Simulation summary

TASK predicts that HfSnPtSe6 [R3] (under 4.5 GPa) has a calculated E_g^dir of 1.446 eV.

HSE predicts that Sr2TiSnO6 [I4/m] has a calculated E_g^dir of 4.808 eV.

LAK predicts that Th2N2Se [P-3m1] (+1% [1-100] uniaxial strain) has a calculated E_g^dir of 2.069 eV.

vdW-DF2 predicts that Al2NP [Pmn2_1] ((001) in-plane biaxial strain of +1.5%) has a calculated E_g^dir of 0.586 eV.

mBJ gives Be5Se2Te3 [I-4m2] (under 12 GPa) a calculated E_g^dir of 2.281 eV.

LDA+SOC predicts that Ca4BiTe2Br [I4/mmm] has a calculated E_g^dir of 0.764 eV.

HSE gives GaAl2P2Sb [I-4m2] (under 4 GPa) a calculated E_g^dir of 1.715 eV.

LDA gives wurtzite CdS [P63mc] (+1% uniaxial strain along [0001]) a calculated E_g^dir of 0.866 eV. In experiments on unstrained CdS (wurtzite, P63mc), the band gap is 2.5 eV.